DFT results

| Crystal | Space group | Theory | Result |
|---|---|---|---|
| AuGe4Pd3Sr2 | P-4m2 | DFT (r2SCAN) | DOS at the Fermi level (SOC included) 0.43 per eV per atom |
| Sc5Co2Ni | I4/mcm | DFT (r2SCAN) | net magnetization 0.025 T; spin polarization at EF 22 % |
| Co6Sn6Y | Immm | DFT (r2SCAN) | total magnetic moment per atom 0.00 μB per atom |
| HfNTi | Pmn21 | DFT (r2SCAN) | mean atoms-in-molecules (AIM) charge on Hf 0.85 e; mean atoms-in-molecules (AIM) charge on Ti 1.16 e; mean atoms-in-molecules (AIM) charge on N -2.01 e |